Computed values

compound & symmetry & functional & remark & result \\
\hline
ZnCdMg2Te4 & I-42m, tetragonal & PET-OMat-S+D3(BJ) (machine-learned potential) & - & GH 13.65 GPa; Hill Young's modulus EH 36.79 GPa; highest Γ-point phonon frequency of the simulation cell 282.2 cm-1; relative energy E_rel (reference: P-4m2 ordering) -3.206 meV atom⁻¹; Poisson's ratio (Voigt–Reuss–Hill average) 0.348; vL (polycrystal) 3.507 km/s \\
C15 HfNi2 & Fd-3m & PET-OMat-S (machine-learned potential) & - & GH 69.87 GPa; Hill Young's modulus EH 184.8 GPa; elastic stiffness coefficient c11 248.3 GPa; elastic stiffness coefficient c12 136.3 GPa; elastic stiffness coefficient c44 80.99 GPa; Poisson's ratio (Voigt–Reuss–Hill average) 0.323 \\
L12 Pd3La & - & DFT-PBEsol & doubtful: differences from other cells or methods may come from unequal k-meshes, smearings or other settings & GH 54.36 GPa; Hill Young's modulus EH 143.2 GPa; elastic stiffness coefficient c11 195.6 GPa; elastic stiffness coefficient c12 98.39 GPa; elastic stiffness coefficient c44 58.56 GPa \\
NiPd5Co6 & Immm, orthorhombic & PET-OMat-S (machine-learned potential) & doubtful: it relaxed to a cell whose proportions differ from the given one's by over 8% & GH 76.64 GPa; Hill Young's modulus EH 197.9 GPa; Poisson's ratio (Voigt–Reuss–Hill average) 0.291; vL (polycrystal) 5.068 km/s; transverse acoustic velocity vT in polycrystalline form 2.751 km/s; Debye temperature derived from elastic moduli 389.6 K \\
Pd2Lu2Li2SiGe & R3m, rhombohedral & PET-OMat-S (machine-learned potential) & - & GH 42.22 GPa; Hill Young's modulus EH 110.6 GPa; elastic stiffness coefficient c11 165.0 GPa; elastic stiffness coefficient c12 68.97 GPa; elastic stiffness coefficient c13 56.89 GPa; elastic stiffness coefficient c33 176.8 GPa \\
Sn2Gd2O7 & C2/m, monoclinic & CHGNet 0.3.0 (machine-learned potential) & - & GH 23.29 GPa; Hill Young's modulus EH 64.56 GPa; Poisson's ratio (Voigt–Reuss–Hill average) 0.386; vL (polycrystal) 4.617 km/s; transverse acoustic velocity vT in polycrystalline form 1.988 km/s; Debye temperature derived from elastic moduli 260.0 K \\
YPd2Ge2 & P4/nmm & PET-OMat-S (machine-learned potential) & - & GH 26.35 GPa; Hill Young's modulus EH 73.21 GPa; elastic stiffness coefficient c11 131.7 GPa; elastic stiffness coefficient c12 89.10 GPa; elastic stiffness coefficient c13 102.1 GPa; elastic stiffness coefficient c33 147.5 GPa \\
Ba4AsBr5 & Immm, orthorhombic & SOGGA & - & GH 11.20 GPa; Hill Young's modulus EH 28.90 GPa; Poisson's ratio (Voigt–Reuss–Hill average) 0.290; vL (polycrystal) 2.925 km/s; transverse acoustic velocity vT in polycrystalline form 1.592 km/s \\
Cd2CaSSe2 & Imm2, orthorhombic & PET-OMat-S (machine-learned potential) & - & GH 9.65 GPa; Hill Young's modulus EH 26.89 GPa; Poisson's ratio (Voigt–Reuss–Hill average) 0.394; vL (polycrystal) 3.645 km/s; transverse acoustic velocity vT in polycrystalline form 1.527 km/s; Debye temperature derived from elastic moduli 164.7 K \\
beta-CuRbC2 & - & DFT (r2SCAN) & - & GH 15.55 GPa; Hill Young's modulus EH 40.27 GPa; elastic stiffness coefficient c11 27.89 GPa; elastic stiffness coefficient c12 15.51 GPa; elastic stiffness coefficient c13 0.81 GPa \\
Cs2GeCl2At2 & I4/mmm, tetragonal & PET-MAD-S 1.6 (machine-learned potential) & - & GH 5.83 GPa; Hill Young's modulus EH 15.36 GPa; elastic stiffness coefficient c11 27.85 GPa; elastic stiffness coefficient c12 13.67 GPa; elastic stiffness coefficient c13 4.10 GPa; elastic stiffness coefficient c33 28.39 GPa \\
GaRh6Ta & P4/mmm, tetragonal & PET-OMat-S (machine-learned potential) & - & GH 99.15 GPa; Hill Young's modulus EH 258.6 GPa; elastic stiffness coefficient c11 379.4 GPa; elastic stiffness coefficient c12 103.3 GPa; elastic stiffness coefficient c13 178.5 GPa; elastic stiffness coefficient c33 303.2 GPa \\